DFT results

Formula & Space group & Method & Result \\
\hline
LiTl$_4$F$_5$ & I4/m & r²SCAN & nearest neighbours (Li–F) 1.95 Å; nearest neighbours (Tl–F) 2.54 Å \\
Ba$_5$IrSb$_2$ & Pnma & r2SCAN+rVV10 & theoretical band gap with spin-orbit coupling 0.00 eV \\
LaY2Ni & P4/mmm & r²SCAN & interband ε2 (3 eV) 8.5; interband ε2 (5 eV) 5.8 \\
Ti$_3$Pd$_2$Si$_3$ & Cmcm & r²SCAN & plasma frequency 2.68 eV; rms Fermi velocity 2.60 ×10⁵ m/s; resistivity times mean free path 19.3 ×10⁻¹⁶ Ω m²; lowest plasma frequency 2.26 eV; highest plasma frequency 3.23 eV; resistivity times mean free path along best axis 14.3 ×10⁻¹⁶ Ω m² \\
NbTe3 & P21/m & r2SCAN+rVV10 & states at the Fermi level 0.22 per eV per atom \\
K$_2$TlVTe$_4$ & I$\bar{4}$2m & r2SCAN+rVV10 & electrons per atom (filled shells, K 3p) 6.0; band centre from the valence band top (filled shells, K 3p) -13.87 eV; electrons per atom (filled shells, Tl 6s) 1.8; band centre from the valence band top (filled shells, Tl 6s) -4.61 eV; electrons per atom (filled shells, Tl 6p) 1.3; electrons per atom (filled shells, V 3d) 3.8 \\
Hf2ZrIr2CuAl3 & Amm2 & r²SCAN & colour CIELAB (L*) 79; colour CIELAB (a*) 2; colour CIELAB (b*) 1; colour CIELAB (C*) 2 \\
KVMoF$_6$ & P312 & r2SCAN+U shifted to the HSE06 gap & refractive index at 589 nm (across c) 1.51; refractive index at 589 nm (along c) 1.47 \\